Compound  Space group  Method  Mean atomic volume [A^3/atom]
hexagonal TiWC2  P63/mmc  r²SCAN  10.1
tetragonal CdTh6Te5  P4/mmm  r2SCAN+rVV10  28.4
infinite-layer SrCuO2  P4/mmm  r²SCAN  13.2
hexagonal Ta7C3  P63  r²SCAN  14.4